{"formula": "clean Ru(0001)", "case": "reaction HfCp(NMe2)3 → C11H22HfN3* + H* (by C-H scission; HfCp(NMe2)3 = (cyclopentadienyl)tris(dimethylamido)hafnium) at a full inhibitor layer of C6H6 (bound by C6H6 → C6H6*; 2.5 per nm²), A = 1.57 nm², P = 10 Pa", "xc": "transition-state theory on rev-vdW-DF2//r²SCAN+rVV10", "remark": "not checked against measurements; the inhibitors move aside, over an unknown barrier; with estimated vibrations", "activation energy for reaction out of the adsorbed state from the Arrhenius equation at 250 °C [eV]": 1.54, "log10(k/s⁻¹) from the adsorbed state at 250 °C": -6.5, "log10 of the reaction probability at 250 °C": -20.0}